Calculations on tetragonal SrSnO₃ (uniaxial strain ε = -3.6% along [110]) with DFT (PBEsol) (remark: doubtful) yield a directional harmonic mean hole mass ⟨1/m_h*⟩⁻¹ of 1.554 m_e.
Calculations on MgZn₂SSe₂ [P3m1] with PET-OMat-S (machine-learned potential) yield a volume of 19 A^3/atom.
With DFT-LDA, we obtain for YGe₃ [Cmcm] (-1% biaxial strain parallel to (100)) a DOS near E_F (about ±0.2 eV) of 0.334 states/eV per atom.
Calculations on Te₄As₃PS₂ [Cm] with optB88-vdW (remark: doubtful: it includes the strain energy of another functional's geometry) yield an enthalpy of formation of 0.0 eV atom⁻¹.
Calculations on Ag₄CdHgSn₂S₄Se₄ [P1] (pressure: 3 GPa) with PET-MAD-S 1.6+D3(BJ) (machine-learned potential) yield a volume of 24 A^3/atom.
Calculations on TaFeAs [P-62m] with r2SCAN meta-GGA (remark: doubtful: it relaxed to a cell whose proportions differ from the given one's by over 8%) yield a softest optical mode frequency at q = 0 (negative if unstable) of 69.36 cm⁻¹.
With MS0, we obtain for Sr2Ag2ZrSe4S [Cm] a calculated minimum direct band gap of 0.696 eV.
Calculations on Hf₅ScRh₄ [P4/mmm] with PET-OMat-S (machine-learned potential) yield a B_0 of 134 GPa.
With HSE06 hybrid DFT, we obtain for InGa₃N₃As [R3m] (remark: doubtful: it includes the strain energy of another functional's geometry) an enthalpy of formation of -0.3 eV atom⁻¹.
Calculations on In₅AlB₂N₈ [P3m1] (pressure: 3 GPa) with r2SCAN meta-GGA yield a lattice parameter a of 3.270 angstrom, a c-axis length of 21.37 angstrom, a calculated density of 6.164 g/cc, a mean distance to the closest neighbouring atom of 1.883 angstrom and a mean bond length between the In site and its 4 nearest neighbours of 2.098 angstrom.
With MEAM (force field), we obtain for CoNi₂ [C2/m] (ε = -3% along [010], all other strain components zero) an elastic strain energy of 8.933 meV atom⁻¹ and a uniaxial stress (+ tensile, − compressive) of -8.888 GPa.
Calculations on FeRh5Ni2 [I4/mmm] with PET-OMat-S (machine-learned potential) yield a softest optical mode frequency at q = 0 (negative if unstable) of 122.2 cm⁻¹.
With r2SCAN meta-GGA, we obtain for Hf₂PdNi₃Al₂ [P3m1] (uniaxial strain ε = -1% along [11-20]) a lattice parameter a of 4.099 angstrom, a c-axis length of 8.179 angstrom, a calculated density of 9.744 g/cc, a mean distance to the closest neighbouring atom of 2.495 angstrom, a minimum distance from Al to its nearest neighbors of 2.426 angstrom and a first-shell Al bond distance (max.) of 2.527 angstrom.
Calculations on LiOsI₆ [R-3m] (pressure: 1 GPa) with DFT (PBEsol) (remark: doubtful: the cells may be in different spin or electronic states, so their differences needn't come from the stated change) yield a magnetic moment per atom of 0.3 μB/atom.
Calculations on Na₂ScBiSe₂S₂ [P2/m] (+1% biaxial strain parallel to (001)) with DFT (PBEsol) (remark: doubtful) yield a conduction-band effective mass of 0.74 m_e.
Calculations on HgPb₂Sn₃Te₅Se [Cm] with DFT (PBEsol) yield an enthalpy of formation of -0.3 eV atom⁻¹.